Simulation summary

PBE+D3 gives InGaPSb (R3m) a density of states within about 0.2 eV of the Fermi level of 0.149 states/eV per atom.
r2SCAN+rVV10 gives ZrMoCN (P3m1) (+3% [0001] uniaxial strain) a density of states within about 0.2 eV of the Fermi level of 0.721 states/eV per atom and a mean Fermi velocity of 3.112 10⁵ m/s.
PBE+SOC gives MoSiC2 (P-4m2) a density of states within about 0.2 eV of the Fermi level of 0.691 states/eV per atom and a mean Fermi velocity of 3.728 10⁵ m/s.
LDA gives indium gallium arsenide (InGaAs₂) (R-3m) (using the InGaSb₂ cell parameters) a density of states within about 0.2 eV of the Fermi level of 0.734 states/eV per atom and a mean Fermi velocity of 6.586 10⁵ m/s.
LDA gives CuS2 (Cmcm) (at 20 GPa) a density of states within about 0.2 eV of the Fermi level of 0.401 states/eV per atom.
r2SCAN+rVV10 gives Sn₄C₃Ge (Amm2) a density of states within about 0.2 eV of the Fermi level of 0.069 states/eV per atom.
revPBE predicts that a 2D form of vanadium(IV) sulfide (VS₂) (uniaxial ΔL/L_0 = +0.75% along the in-plane direction orthogonal to a shortest lattice vector) has a density of states within about 0.2 eV of the Fermi level of 0.835 states/eV per atom, an energy relative to the unstrained cell of 0.474 meV/atom and a uniaxial stress, positive in tension of 0.621 N/m.
PBE gives Pt₂ZnSn intermetallic (F-43m) (at 8 GPa) a density of states within about 0.2 eV of the Fermi level of 0.457 states/eV per atom and a mean Fermi velocity of 7.399 10⁵ m/s.
optB88-vdW gives hafnium zirconium ruthenium nitride (HfZr₂RuN₂) (Amm2) a density of states within about 0.2 eV of the Fermi level of 0.678 states/eV per atom.
PBEsol gives SrCaHfMnO₆ (Pmmm) (remark: doubtful) a density of states within about 0.2 eV of the Fermi level of 0.053 states/eV per atom and a spin polarisation near the Fermi level of 99.79 %.
PBEsol predicts that TiSiCSn (Pmm2) has a density of states within about 0.2 eV of the Fermi level of 0.693 states/eV per atom, a mean Fermi velocity of 2.653 10⁵ m/s, a spin polarisation near the Fermi level of 3.32 % and a largest spin moment on one atom of 0.562 μB.
PBEsol predicts that yttrium indium nitride (YInN₂) (P4/mmm) (remark: doubtful) has a density of states within about 0.2 eV of the Fermi level of 0.039 states/eV per atom.
PW91 predicts that Zr2CN (R-3m) (+1.5% biaxial strain in the (0001) plane) has a density of states within about 0.2 eV of the Fermi level of 0.260 states/eV per atom and a mean Fermi velocity of 7.963 10⁵ m/s.
GFN1-xTB (tight binding) gives GeSi₃C (Cm) (+1% isotropic strain within the (001) plane) a density of states within about 0.2 eV of the Fermi level of 0.051 states/eV per atom.
r2SCAN predicts that Sr2TaSnO6 (P4/mmm) (at 5 GPa) has a density of states within about 0.2 eV of the Fermi level of 0.349 states/eV per atom.
r2SCAN+rVV10 predicts that MoReS₂Te₂ (P-6m2) has a density of states within about 0.2 eV of the Fermi level of 0.309 states/eV per atom.